Simulation summary

formula & space group & case & method & remark & result \\
\hline
TiSnO$_3$ & P2$_1$/m & - & DFT-HSE06 & - & atomic volume 15.0 Å³ per atom \\
Ni$_6$CoMn & C2/m & neutral Co-on-Mn antisite defect (CoMn), 32-atom host supercell & DFT-r2SCAN & - & density of electronic states g(E) within roughly 0.4 eV on either side of the Fermi level 0.898 states/eV per atom; degree of spin polarisation around E$_F$ -66.56 %; net spin magnetisation per cell 37.82 Bohr magnetons; maximum site-projected spin moment 3.634 Bohr magnetons \\
SnMg$_7$ & I4/mmm & Bi incorporated on the Sn sublattice (BiSn), 1/9 substitution & TPSS & - & density of electronic states g(E) within roughly 0.4 eV on either side of the Fermi level 0.395 states/eV per atom \\
Ti$_3$ZrGe$_2$ & I4mm & - & PET-MAD-S 1.6 (machine-learned potential) & - & formation energy from the elements -0.71 eV per atom \\
CuSr & Pnma & neutral vacant Cu site (VCu) (site 1 of 2), in the copper-rich limit, using a cell of 32 atoms & DFT-HSE06 & doubtful: it includes the strain energy of another functional's geometry & formation energy E$_f$ 0.33 eV \\
PtBa$_6$As$_2$(010) surface & C2/m & 4.6 Å slab & DFT-PBEsol & - & electron affinity (EA) 2.22 eV \\
GaAl2BAs4 & R3m & neutral As-on-Al antisite (site 2 of 2), 32-atom cell, from the pure elements & DFT (LDA) & doubtful: it includes the strain energy of another functional's geometry & formation energy E$_f$ 2.22 eV \\
Sn$_3$GaTi$_2$ & Pm & - & DFT-r2SCAN & - & density of electronic states g(E) within roughly 0.4 eV on either side of the Fermi level 0.429 states/eV per atom \\
AlInBaTe$_4$(100) surface & P4/nbm & 12.8 Å slab & DFT-r2SCAN & - & calculated minimum direct energy gap 1.702 eV \\
In$_6$Rh$_4$Sc$_5$Hf & Amm2 & - & PET-OMat-S (machine-learned potential) & - & formation energy from the elements -0.66 eV per atom \\
RhZrMg(001) surface & Pnma & 16.3 Å slab & DFT-r2SCAN & - & WF 3.47 eV \\
CuAgS$_6$ & P-1 & - & r²SCAN+D3(BJ) & - & unit-cell edge length a 3.580 Å; b 6.661 Å; unit-cell parameter c 7.287 Å \\